Computed values

YRu<sub>2</sub>P<sub>2</sub> [I4/mmm], applied [100]–[001] shear of +3.38% by r2SCAN => average DOS within approximately ±0.2 eV of the Fermi level 0.353 states/eV per atom, strain energy per atom 5.142 meV per atom, tangential stress 3.116 GPa
Si<sub>5</sub>C<sub>4</sub>Ge [Cm] by r2SCAN+SOC (remark: doubtful: it includes the strain energy of another functional's geometry) => formation energy per atom -0.03 eV atom⁻¹
In<sub>4</sub>Au<sub>4</sub>BiSb<sub>3</sub> [P-43m] by MACE-MPA-0 (machine-learned potential) => isotropic shear modulus μ (Hill approximation) 4.13 GPa, polycrystalline Young's modulus (Hill) 12.11 GPa, elastic stiffness coefficient c<sub>11</sub> 82.61 GPa, elastic stiffness coefficient c<sub>12</sub> 44.95 GPa, elastic stiffness coefficient c<sub>44</sub> 0.33 GPa, VRH Poisson's ratio 0.465
SrZrO3 [Pnma], +2% biaxial strain in the (001) plane by GW (G0W0 from r2SCAN) => calculated electronic band gap 5.30 eV
LaWN<sub>3</sub> [Pm] by rev-vdW-DF2 => volume per atom 12.9 A^3/atom
LaAu2Zn3 [P6/mmm], on the lattice of LaRh2Zn3 by SOGGA => calculated electronic band gap 0.00 eV
Na<sub>2</sub>PbGeTeSe<sub>3</sub> [Cm] by PET-MAD-S 1.6 (machine-learned potential) => ω<sub>max</sub>(Γ) of the simulation cell 266.1 cm⁻¹, ΔH<sub>mix</sub> relative to Na<sub>2</sub>PbGeSe<sub>4</sub> (Cm) and Na<sub>2</sub>PbGeTe<sub>4</sub> (Cm) 0.431 meV per atom
Ba<sub>2</sub>SrCa<sub>7</sub>Cd<sub>2</sub> [I4mm] by r2SCAN => theoretical density 2.844 g/cm^3, avg. NN distance r<sub>NN</sub> 3.675 Å, cell length a 5.715 Å, unit-cell parameter c 31.02 Å, average Cd-site bond length (8 nearest neighbors) 3.382 Å
Sc<sub>2</sub>N [P6<sub>3</sub>mc] by LDA => volume per atom 15.2 A^3/atom
Fe<sub>7</sub>Ga [I4/mmm], +1.5% biaxial strain parallel to (110) by r2SCAN => average DOS within approximately ±0.2 eV of the Fermi level 0.514 states/eV per atom, spin polarization ratio near the Fermi energy -37.86 %, largest atomic spin magnetic moment 2.734 μB, strain energy per atom 1.640 meV per atom, average in-plane stress (tensile positive) 1.831 GPa
CaPdZnGe [R3m] by PET-MAD-S 1.6 (machine-learned potential) => formation energy per atom -0.58 eV atom⁻¹
K3NbSeTe3 [R3m] by r2SCAN => formation energy per atom -1.06 eV atom⁻¹
InAl<sub>3</sub>N<sub>2</sub>As<sub>2</sub> [P3m1], applied [1-100]–[11-20] shear of +1.2% by PBEsol => lowest ω<sub>opt</sub>(Γ) (< 0 if imaginary) 50.31 cm⁻¹
LaIrSiP [P4/nmm] by HSEsol => calculated electronic band gap 0.00 eV
Tl<sub>2</sub>Pb<sub>2</sub>S<sub>3</sub> [C2/m], -2% biaxial strain parallel to (001) by r2SCAN+rVV10 => cell length a 13.67 Å, b 4.062 Å, unit-cell parameter c 6.908 Å, theoretical density 8.015 g/cm^3, avg. NN distance r<sub>NN</sub> 2.774 Å, min. Tl–1NN distance 2.892 Å
CsRbHOCl [P1] by GAM => lowest ω<sub>opt</sub>(Γ) (< 0 if imaginary) 35.19 cm⁻¹, ⟨ε<sub>∞</sub>⟩ 2.358, directionally averaged long-wavelength refractive index 1.536
SrCaS<sub>2</sub> [R-3m] by PBEsol => formation energy per atom -2.21 eV atom⁻¹
MgSb<sub>2</sub> [Pna2<sub>1</sub>] by MACE-MPA-0 (machine-learned potential) => formation energy per atom -0.12 eV atom⁻¹
Sr<sub>2</sub>SCl<sub>2</sub> [R-3m] by HSE06+BSE => binding energy of the first direct exciton 1.019 eV, optical gap (lowest bright exciton) 4.258 eV, refractive index at 589 nm including excitonic effects 1.995
ScAu<sub>2</sub>Ga<sub>4</sub> [R-3m] by PBEsol (remark: without LO-TO splitting) => ω<sub>max</sub>(Γ) 237 cm⁻¹
GaBiO4 [Cmmm] by HISS => calculated electronic band gap 2.41 eV
Zr2CoNi [P21/m], at 8 GPa by PBEsol+DMFT => maximum dynamically screened moment of a d shell in the paramagnetic state 0.052 μB, largest equal-time local magnetic moment of any d shell 1.413 μB, quasi-particle mass in units of the bare band mass 1.091
MgScPdZn [Imm2] by r2SCAN+SOC (remark: doubtful: it includes the strain energy of another functional's geometry) => ΔH<sub>mix</sub> relative to Sc<sub>2</sub>PdZn (Fm-3m) and Mg<sub>2</sub>PdZn (Fm-3m) -32.33 meV per atom
Zr<sub>3</sub>C<sub>2</sub> [R-3c] by PBEsol => bulk elastic modulus 185 GPa
MgSn2S3 [Immm] by B1WC => calculated minimum direct band gap 1.252 eV
Ti<sub>2</sub>InN [R3m] by HSE06 => formation energy per atom -1.14 eV atom⁻¹
Ra<sub>2</sub>LaSbO<sub>6</sub> [R-3] by SOGGA (remark: without LO-TO splitting) => ω<sub>max</sub>(Γ) 716 cm⁻¹
chalcopyrite ZnSnAs<sub>2</sub> by MACE-MPA-0 (machine-learned potential) => lowest ω<sub>opt</sub>(Γ) (< 0 if imaginary) 64.03 cm⁻¹
InSi<sub>2</sub> [R-3m] by r2SCAN => in-plane ρλ product 19.31 10⁻¹⁶ Ω m², ρλ product along [001] 8.527 10⁻¹⁶ Ω m²
RuCu<sub>3</sub>Ni<sub>2</sub> [P3m1] by PBEsol => lowest ω<sub>opt</sub>(Γ) (< 0 if imaginary) 60.35 cm⁻¹
Ga<sub>4</sub>P<sub>3</sub>As [R-3m], with the lattice vectors of In<sub>4</sub>P<sub>3</sub>As by HSE12s => calculated electronic band gap 0.00 eV; vs lab value: GaP0.75As0.25 (alloy, F-43m): band gap 2.12 eV (300 K, indirect, single-crystal epitaxial film, optical measurement)
IrRhPt<sub>10</sub> [C2/m], +1.5% biaxial strain parallel to (001) by r2SCAN+SOC => average DOS within approximately ±0.4 eV of the Fermi level 1.395 states/eV per atom